First-principles data

When the 180° domain wall on (100) in polar orthorhombic (Pca21) HfO2 (with the tetragonal pattern kept and the polar layers shifted by half a cell, strained across the polar axis by 0% along a and -1.5% along b) is calculated with PBEsol (remark: not checked against measurements; the functionals may have ended in unlike forms of the wall), the domain wall energy per unit area is 482.8 mJ/m².